Computed values

We ran r²SCAN+rVV10 on triclinic Nb<sub>7</sub>GaS<sub>16</sub> (#1) (without spin polarization) and found that its cell volume per atom is 20.0 Å³ per atom.